DFT results

r2SCAN+rVV10 gives NaTlNpS3 (P2_1/m) a m*_h,a of 0.60 m_e and a hole effective mass along b of 1.2 m_e. r2SCAN predicts that BaIr3Sn2 (P6/mmm) has a maximum ρλ over the transport axes of 40.3 ×10⁻¹⁶ Ω m². r2SCAN+U+rVV10 shifted to the HSE06 gap predicts that FeSbO2Br (P2_1) has a 589 nm refractive index along an indicatrix axis inclined at 28° to a of 2.22, a refractive index at 589 nm nearly normal to the ac plane of 2.27 and a refractive index at 589 nm at 14° to the c axis of 2.36. r2SCAN+rVV10 predicts that C19H14O3 (P-1) has a mean C Bader volume of 10.3 Å^3, a mean H Bader volume of 6.4 Å^3 and a mean O Bader volume of 16.8 Å^3. r2SCAN gives BaAg2SnGe (I4mm) a plasma energy of 5.15 eV, an rms Fermi velocity ⟨v_F²⟩^(1/2) of 8.52 ×10⁵ m/s, a product of resistivity and mean free path of 16.2 ×10⁻¹⁶ Ω m², a minimum plasma energy ħω_p of 4.62 eV, a Drude plasma energy (maximum over directions) of 6.07 eV and a product of resistivity and electron mean free path along the most favourable axis of 12.7 ×10⁻¹⁶ Ω m². r2SCAN gives HfNiGa (P-62m) an imaginary part of the interband dielectric function at 0.5 eV of 4.2, an imaginary part of the interband dielectric function at 0.75 eV of 18, an imaginary part of the interband dielectric function at 1 eV of 28, an imaginary part of the interband dielectric function at 1.25 eV of 24, an imaginary part of the interband dielectric function at 1.5 eV of 27 and an imaginary part of the interband dielectric function at 2 eV of 26. r2SCAN gives Y4C2TeSe (P-6m2) a bandgap calculated with spin–orbit coupling (SOC) of 0.00 eV. r2SCAN gives BaAg2F8 (I-4) a stiffness matrix element C16 of -2.8 GPa. r2SCAN + SOC predicts that CsKSiTeS2 (C2/m) has a SOC-induced valence-band spin splitting of 0.00 meV, a valence-band spin-splitting coefficient α of 0.00 eV Å, an energy separation of the spin-split conduction bands of 0.00 meV and a spin-splitting coefficient α_CB of 0.00 eV Å. r2SCAN+rVV10 predicts that RbKSiSe3 (C2/m) has a ΔE_f of -1.13 eV/atom. r2SCAN gives MgHf2Cu6 (P6/mmm) a Re(ε) at 633 nm of -12 and an ε″(633 nm) of 13. r2SCAN gives LaMg4Ge2 (P4_2/mnm) a wavelength of the reflectance dip of 480 nm and a R_min at the reflectivity dip of 51 %. r2SCAN predicts that SrPd3CuB (P6/mmm) has a Re(ε) at 633 nm of -2.7 and an ε″(633 nm) of 24. r2SCAN+rVV10 gives Ce4SbTe3 (I4/mmm) a mean atomic volume of 33.1 Å³/atom. r2SCAN predicts that the 99Ru Mössbauer spectrum of Y2RuGa (P4/mmm) has a δ(Ru) relative to metallic Ru of -0.14 mm/s, a Ru quadrupole coupling constant of -0.12 mm/s, a ruthenium electric field gradient (V_zz) of -1.56 ×10²¹ V/m² and an EFG asymmetry parameter η at the Ru site of 0.00. r2SCAN shifted to the HSE06 gap gives Ag3BS3 (C2/c) a static index of refraction (electronic only) of 2.54, an ion-clamped dielectric constant of 6.44, a refractive index at a wavelength of 589 nm of 2.74, a Δn (long-wavelength limit) of 0.206, a birefringence at 589 nm of 0.290 and a threshold energy for direct absorption of 1 per micrometer of 2.62 eV.